GGA-PBEsol run on W3Mo2 (Fmmm), uniaxial [001] strain of -1.5% finished: density of states N(E) averaged over approximately EF ± 0.2 eV = 0.523 states/eV per atom, σ (uniaxial, tension positive) = -5.715 GPa
MACE-MPA-0 (machine-learned potential) run on InAl4P4As (I-4), at the lattice parameters of GaAl4P4As finished: elastic constant C44 = 57.15 GPa, Poisson's ratio (Voigt–Reuss–Hill average) = 0.337, polycrystalline longitudinal elastic wave velocity vl = 6.948 km/s, transverse elastic wave velocity in the polycrystal = 3.444 km/s, Debye temperature derived from elastic moduli = 415.8 K
SCAN run on AgScSe2 (P3m1), at the lattice parameters of AgAlSe2 finished: average electron effective mass = 0.63 m_e
MS2 run on SrCrPO2 (P4/mmm), at p = 4 GPa finished: density of states N(E) averaged over approximately EF ± 0.2 eV = 0.625 states/eV per atom
SCAN run on Sr2HfSnS6 (P4mm) finished: density of states N(E) averaged over approximately EF ± 0.2 eV = 0.112 states/eV per atom
HSE06+BSE run on LuCl3 (Pmmn) (remark: doubtful) finished: Eb (lowest direct exciton) = 1.204 eV, energy of the first bright exciton = 4.332 eV, strong-absorption onset (α = 10 μm⁻¹) = 4.174 eV, reflectance R at λ = 589 nm = 9.824 %, n at 589 nm = 1.913
PET-OMAD-S (machine-learned potential) run on Ga6AlAsSb6 (R3m), biaxially strained by +2% in the (0001) plane, cell otherwise fixed finished: E_strained − E_unstrained = 8.076 meV/atom, average in-plane stress (tensile positive) = 2.208 GPa
HSEsol run on BaCaCuZn4Ge3 (P-4m2), biaxially strained by +3% in the (001) plane finished: volume = 20 Å3/atom